First-principles data

When a Si vacancy near the interface of Si3N4 on Si(001) (9.3 Å into the Si from interface 1, at a site bonded to 4 Si) is calculated with r²SCAN (remark: one site in one model; one charge is only metastable; the defect moves or rebonds away from this site; the carrier is trapped on other atoms nearby; the same calculation in HSE06 missed its lab check), the -1/-2 CTL with respect to the VBM of Si is 0.79 eV.
When an ordinary Si–Si bond with 2 extra Cl atoms near the SiO2/Si(001) interface, with the SiO2 nitrided (1.2 Å from interface 1 on the Si side) is calculated with HISS (remark: one site in one model; the passivant doesn't stay bonded at the defect; the defect moves or rebonds away from this site; the same calculation in HSE06 missed its lab check), the 0/-2 CTL with respect to the VBM of Si is 1.40 eV.